Computed values

compound, system, theory, remark, IIR per cell (E ⊥ surface) [km/mol]
hydroxylated (101) face of α-cristobalite SiO2 with 4.9 OH nm⁻² present as single silanols, "band of the wag of SiH2 bonded to N and O (mixed with the C-C stretch of CH3 bonded to C; one mode per cell) at the reacting site after the step O-SiMe3* + SiH2(NEt2)2 → O-SiH2(NEt2)* + SiMe3(NEt2) (earlier: SiMe3(NMe2) binds at O-H and loses NMe2 as HNMe2), 1.6 nm² cell", r²SCAN+rVV10, not checked against measurements; the product may have lower forms, 16